First-principles data

Formula	Case	Functional	Remark	q_Bader of the kicked Si (before the kick) [e]	avg. Bader charge (bonded Si neighbors, pre-kick) [e]
F/Si(100)-(2×1) (two F per dimer, one on each atom)	recoil ejection of SiF from the surface, whole SiF group kicked along the outward surface normal, 3 Si–Si bonds to the surface, group's Si atom 1.51 Å below the topmost atom, 1.18 nm² cell, 0 K	DFT (r2SCAN)	Bader's method divides the host's own bonds unreliably	0.82	0.26